Tl2UBr6 (P-1) by r²SCAN+rVV10 → energy above the hull (EAH) 7 meV per atom, cohesive energy E<sub>c</sub> 3.52 eV atom⁻¹, mass per unit volume 6.10 g cm⁻³, formation energy with SOC -1.307 eV atom⁻¹
Hf<sub>4</sub>InAlC<sub>2</sub> (P-6m2) by r2SCAN meta-GGA → ratio of absorption cross-section to particle volume for a small sphere suspended in water at wavelengths of 400 to 700 nm 15 μm²/μm³, ratio of absorption cross-section to particle volume for a small sphere suspended in water at wavelengths of 700 to 1350 nm 5.9 μm²/μm³
CoNiPd<sub>14</sub> (Amm2) by r2SCAN meta-GGA → formation energy from the elements 0.01 eV atom⁻¹
Ca<sub>2</sub>MnPd<sub>7</sub>P<sub>3</sub> (I-4m2) by r2SCAN meta-GGA → Bader partial charge averaged over Ca sites 1.44 e, Bader partial charge averaged over Mn sites 0.94 e, Bader partial charge averaged over Pd sites -0.36 e, Bader partial charge averaged over P sites -0.43 e
NiPdF<sub>6</sub> (R-3) by HSE06 hybrid DFT → max abs(m) in Ni atomic spheres 1.75 Bohr magnetons
BaPoO3 (P21/m) by r2SCAN meta-GGA → ΔE(VB1–VB2) 0.14 eV
ScPaGe2O8 (I-4m2) by r2SCAN meta-GGA → electron effective mass m* 35.00 m_e
Y<sub>2</sub>NiSi (P2<sub>1</sub>/m) by r2SCAN meta-GGA → spectral reflectance R(λ) at 450 nm 43 %, spectral reflectance R(λ) at 550 nm 52 %, spectral reflectance R(λ) at 633 nm 50 %, spectral reflectance R(λ) at 650 nm 49 %
YPd<sub>2</sub>In<sub>2</sub> (P2<sub>1</sub>/m) by r2SCAN meta-GGA (remark: metallic, and in good metals electrons carry most of the heat) → bulk/shear modulus ratio 2.68, longitudinal wave speed c<sub>L</sub> 4.18 km s⁻¹, transverse sound velocity 2.09 km s⁻¹, Debye-averaged speed of sound 2.34 km s⁻¹, θ<sub>D</sub> 252 K, minimum phonon thermal conductivity 0.61 W/(m·K)
NiPd<sub>5</sub>Cu<sub>4</sub> (P4/mmm) by r2SCAN meta-GGA → largest local spin moment inside an integration sphere 1.11 Bohr magnetons
LaTaSi (P4/nmm) by r2SCAN meta-GGA → minimum tantalum–silicon bond distance d<sub>min</sub> 2.69 Å, minimum lanthanum–silicon bond distance d<sub>min</sub> 3.11 Å
CsSb<sub>2</sub>O<sub>4</sub>(PO<sub>4</sub>) (C2/m) by r2SCAN meta-GGA → electronic band gap at the r2SCAN level without SOC 3.06 eV
MgGaAlSe<sub>4</sub> (I-4) by r²SCAN+rVV10 → hole eff. mass (ab plane) 1.3 m_e, hole eff. mass (c direction) 1.1 m_e
MgMoF<sub>6</sub> (R-3) by r²SCAN+U → elastic tensor component C<sub>11</sub> 46.0 GPa, elastic tensor component C<sub>12</sub> -12.0 GPa, elastic tensor component C<sub>13</sub> 21.6 GPa, elastic tensor component C<sub>33</sub> 87.3 GPa, elastic tensor component C<sub>44</sub> 42.0 GPa, elastic tensor component C<sub>14</sub> -20.8 GPa
HfBi (P213) by r2SCAN meta-GGA → ratio of absorption cross-section to particle volume for a small sphere suspended in water at wavelengths of 400 to 700 nm 10 μm²/μm³, ratio of absorption cross-section to particle volume for a small sphere suspended in water at wavelengths of 700 to 1350 nm 4.9 μm²/μm³
Tl<sub>3</sub>Bi(PO<sub>4</sub>)<sub>2</sub> (P-3m1) by r²SCAN shifted to the HSE06 gap → zero-frequency electronic refractive index 2.01, high-frequency relative permittivity 4.02, refractive index at 589 nm 2.06, Δn (long-wavelength limit) 0.014, birefringence Δn at 589 nm 0.018, Abbe number 25